Simulation summary

Calculations on the gas-phase dissociative ionization e⁻ + AlMe2(OMe) → AlMe(OMe) + CH3⁺ + 2 e⁻ with ωB97M-V//ωB97X-D3(BJ) (remark: not checked against measurements) yield a thermodynamic energy threshold E<sub>thr</sub> at 0 K of 13.35 eV.